monoclinic Al<sub>3</sub>Ga<sub>2</sub>Sc<sub>2</sub> [C2/m] by DFT-r2SCAN => elastic constant (C11) 184 GPa, elastic constant (C12) 43.1 GPa, elastic constant (C13) 45.8 GPa, elastic constant (C22) 170 GPa, elastic constant (C23) 68.9 GPa, elastic constant (C33) 148 GPa